Computed values

formula, space group, case, functional, direction-averaged surface stress (tensile positive) [N/m]
(001)-oriented orthorhombic GaPtY surface, #62, Y termination above Pt, DFT-r2SCAN, 1.8
(010)-oriented monoclinic Mo2Ba5O10 surface, #9, half a layer of Ba4O2 termination above O, r²SCAN+U, 0.3
(101)-oriented anti-ThCr2Si2-type BiGd2O2 surface, -, half a layer of Bi termination above O, DFT-r2SCAN, 0.0
(100)-oriented tetragonal Tl3Sm5 surface, #140, Sm termination above Tl, DFT-r2SCAN, -0.2
monoclinic VTe2, C2/m, "(40-1) surface, ending in Te over Te, V, Te and V", r²SCAN+rVV10, 0.2
(130)-oriented ε-SnCu3 surface, #63, "half a layer of Cu2Sn2 termination above SnCu3, 4 Cu and Cu2Sn2", DFT-r2SCAN, 1.4
(101)-oriented tetragonal Pd5MgTe surface, #123, half a layer of Pd termination above Pd and Pd, DFT-r2SCAN, 0.6
(100)-oriented monoclinic C8HN4O2Rb surface, #14, "half a layer of OH termination above half a layer of RbCN2, half a layer of CN, half a layer of C, half a layer of CO, half a layer of CN, half a layer of C, half a layer of C, half a layer of CN, half a layer of CO, half a layer of C, half a layer of CN, half a layer of RbCN2, half a layer of OH and OH", r²SCAN+rVV10, 0.1
(110)-oriented cubic Ta surface, #229, Ta termination above Ta, DFT-r2SCAN, 3.0
(001)-oriented monoclinic SnCa2O2S2 surface, #12, S termination above Ca, DFT-r2SCAN, 1.1
(10-10)-oriented hexagonal Zr4SiC3 surface, #194, "Si (out of Zr2SiC2) termination above 2 Zr (out of Zr4C2), 2 C (out of Zr2SiC2), Zr2Si (out of Zr2SiC2), Zr2C2 (out of Zr4C2), Zr2C2 (out of Zr2SiC2) and Zr2SiC2", DFT-r2SCAN, 1.5
(100)-oriented orthorhombic Cr3CAs surface, #63, Cr3CAs termination above Cr3CAs, DFT-r2SCAN, 0.3
(10-10)-oriented hexagonal Sn2Ca6Ge surface, #189, half a layer of Ca2Ge termination above Ca, DFT-r2SCAN, 0.5
B2 YCd, Pm-3m, "(111) surface, ending in half a plane of Cd over Y", DFT-r2SCAN, 1.1
UCo2P2, P4/nmm, "(112) surface, ending in Co over P", DFT-r2SCAN, 1.3
(110)-oriented A15 V3Sb surface, #223, half a layer of Sb termination above V, DFT-r2SCAN, 3.7
(010)-oriented monoclinic MoNb3O8 surface, #8, MoNb3O8 termination above MoNb3O8, DFT-r2SCAN, 1.2
(211)-oriented C16 NiZr2 surface, -, Ni termination above Zr, DFT-r2SCAN, 1.1
(100)-oriented tetragonal ScYSb surface, #129, ScYSb termination above ScYSb, DFT-r2SCAN, 1.5
NiPt2, I4/mmm, "(101) surface, ending in half a plane of Ni over Pt", DFT-r2SCAN, 2.0
(10-10)-oriented hexagonal PbAgNd surface, #186, AgPb termination above 2 Nd, DFT-r2SCAN, 0.9
(110)-oriented tetragonal SnCrGeO6 surface, #102, 2 O termination above O, r²SCAN+U, 1.1
(0001)-oriented trigonal AuPd2Sr6 surface, #162, half a layer of Au termination above 3 Sr, DFT-r2SCAN, -0.2
(100)-oriented cubic CuBaSi surface, #198, Si termination above Ba, DFT-r2SCAN, 0.5
(100)-oriented monoclinic CaTe2O5 surface, #14, O termination above Te, DFT-r2SCAN, 0.2
(0001)-oriented rhombohedral CrTi4C5 surface, #166, half a layer of Cr termination above C, DFT-r2SCAN, -1.6
(31-1)-oriented monoclinic ReMgSr2O6 surface, #12, O termination above O, DFT-r2SCAN, 0.1
(010)-oriented orthorhombic Mn3Si surface, #59, half a layer of Mn termination above MnSi, DFT-r2SCAN, 1.1
(100)-oriented orthorhombic SmAsS surface, #62, S termination above Sm, DFT-r2SCAN, 2.5
(111)-oriented A15 IrMo3 surface, -, half a layer of Ir termination above 3 Mo, DFT-r2SCAN, 1.3
(01-12)-oriented rhombohedral BiAgS2 surface, #166, half a layer of S termination above AgBi, DFT-r2SCAN, 0.0
Li23Sr6, Fm-3m, "(110) surface, ending in half a plane of Li over 2 Sr", DFT-r2SCAN, 0.2